Computed values

crystal, system, method, avg. bond length (stretching bonds) [Å]
α-cristobalite SiO2(101) surface with 4.9 single silanol groups per nm², "band of the Si-O stretch of OH bonded to Si (mixed with the bend of OH bonded to Si; motion of the slab's own bonds; the lower in wavenumber of 2 such; one mode per cell) at the reacting site before the step O-MoCl4* + SiH4 → O-MoHCl3* + SiH3Cl (earlier: MoCl5 binds at O-H and loses Cl as HCl), computational cell 1.6 nm² in area", DFT-PBEsol, 1.633